{"formula": "V3W3Mo", "sg": "P-1", "xc": "DFT-r2SCAN", "electrons per atom (filled shells, V 3d)": 3.9, "band centre from the Fermi level (filled shells, V 3d) [eV]": -1.51, "electrons per atom (filled shells, W 5d)": 5.0, "band centre from the Fermi level (filled shells, W 5d) [eV]": -2.51, "electrons per atom (filled shells, Mo 4d)": 5.3, "band centre from the Fermi level (filled shells, Mo 4d) [eV]": -2.36}
{"formula": "Pt2IrRh2Ni2", "sg": "C2/m, monoclinic", "xc": "DFT-r2SCAN", "electrons per atom (filled shells, Ni 3d)": 8.7, "band centre from the Fermi level (filled shells, Ni 3d) [eV]": -2.25, "electrons per atom (filled shells, Rh 4d)": 8.2, "band centre from the Fermi level (filled shells, Rh 4d) [eV]": -2.96, "electrons per atom (filled shells, Ir 5d)": 7.9, "band centre from the Fermi level (filled shells, Ir 5d) [eV]": -3.49}
{"formula": "Hf4CuSnC2", "sg": "P-6m2", "xc": "DFT-r2SCAN", "electrons per atom (filled shells, Hf 5d)": 3.0, "band centre from the Fermi level (filled shells, Hf 5d) [eV]": -2.98, "electrons per atom (filled shells, Cu 3d)": 9.7, "band centre from the Fermi level (filled shells, Cu 3d) [eV]": -3.27, "electrons per atom (filled shells, Sn 5s)": 1.4, "band centre from the Fermi level (filled shells, Sn 5s) [eV]": -7.82}
{"formula": "Ga5Ge", "sg": "Cmmm, orthorhombic", "xc": "DFT-r2SCAN", "electrons per atom (filled shells, Ga 4s)": 1.2, "band centre from the Fermi level (filled shells, Ga 4s) [eV]": -5.22, "electrons per atom (filled shells, Ga 4p)": 1.8, "band centre from the Fermi level (filled shells, Ga 4p) [eV]": -4.60, "electrons per atom (filled shells, Ge 4s)": 1.5, "band centre from the Fermi level (filled shells, Ge 4s) [eV]": -7.50}
{"formula": "FeRuRhSn", "sg": "F-43m", "xc": "DFT-r2SCAN", "electrons per atom (filled shells, Fe 3d)": 6.4, "band centre from the Fermi level (filled shells, Fe 3d) [eV]": -4.15, "electrons per atom (filled shells, Ru 4d)": 7.6, "band centre from the Fermi level (filled shells, Ru 4d) [eV]": -2.80, "electrons per atom (filled shells, Rh 4d)": 8.5, "band centre from the Fermi level (filled shells, Rh 4d) [eV]": -3.32}
{"formula": "InPtLa", "sg": "P-62m, hexagonal", "xc": "DFT-r2SCAN", "electrons per atom (filled shells, In 5s)": 1.2, "band centre from the Fermi level (filled shells, In 5s) [eV]": -5.62, "electrons per atom (filled shells, In 5p)": 2.0, "band centre from the Fermi level (filled shells, In 5p) [eV]": -2.47}
{"formula": "LuPb4Sb3O13", "sg": "R3m, rhombohedral", "xc": "DFT-r2SCAN", "electrons per atom (filled shells, Pb 6s)": 1.8, "band centre from the valence band top (filled shells, Pb 6s) [eV]": -5.48, "electrons per atom (filled shells, Pb 6p)": 1.0, "band centre from the valence band top (filled shells, Pb 6p) [eV]": -2.95, "electrons per atom (filled shells, Lu 5d)": 1.2, "band centre from the valence band top (filled shells, Lu 5d) [eV]": -3.10}
{"formula": "Zr3Fe4Sn4", "sg": "Pnma", "xc": "DFT-r2SCAN", "electrons per atom (filled shells, Zr 4d)": 3.2, "band centre from the Fermi level (filled shells, Zr 4d) [eV]": -2.13, "electrons per atom (filled shells, Fe 3d)": 6.8, "band centre from the Fermi level (filled shells, Fe 3d) [eV]": -2.65, "electrons per atom (filled shells, Sn 5s)": 1.4, "band centre from the Fermi level (filled shells, Sn 5s) [eV]": -8.25}
{"formula": "Ba2UCmO6", "sg": "Fm-3m, cubic", "xc": "r²SCAN+U", "electrons per atom (filled shells, Ba 5p)": 5.9, "band centre from the valence band top (filled shells, Ba 5p) [eV]": -13.08, "electrons per atom (filled shells, U 6d)": 1.7, "band centre from the valence band top (filled shells, U 6d) [eV]": -4.16, "electrons per atom (filled shells, U 5f)": 2.6, "band centre from the valence band top (filled shells, U 5f) [eV]": -1.64}
{"formula": "Pd3Rh3Ti2", "sg": "Pmmm, orthorhombic", "xc": "DFT-r2SCAN", "electrons per atom (filled shells, Ti 3d)": 2.7, "band centre from the Fermi level (filled shells, Ti 3d) [eV]": -2.45, "electrons per atom (filled shells, Rh 4d)": 8.3, "band centre from the Fermi level (filled shells, Rh 4d) [eV]": -2.65, "electrons per atom (filled shells, Pd 4d)": 9.2, "band centre from the Fermi level (filled shells, Pd 4d) [eV]": -3.55}
{"formula": "CuRhSr2", "sg": "Amm2, orthorhombic", "xc": "DFT-r2SCAN", "electrons per atom (filled shells, Rh 4d)": 9.0, "band centre from the Fermi level (filled shells, Rh 4d) [eV]": -1.55, "electrons per atom (filled shells, Cu 3d)": 9.8, "band centre from the Fermi level (filled shells, Cu 3d) [eV]": -2.85}
{"formula": "NiMnSb2", "sg": "P-3m1, trigonal", "xc": "DFT-r2SCAN", "electrons per atom (filled shells, Mn 3d)": 5.6, "band centre from the Fermi level (filled shells, Mn 3d) [eV]": -3.46, "electrons per atom (filled shells, Ni 3d)": 8.9, "band centre from the Fermi level (filled shells, Ni 3d) [eV]": -2.37, "electrons per atom (filled shells, Sb 5s)": 1.7, "band centre from the Fermi level (filled shells, Sb 5s) [eV]": -9.92}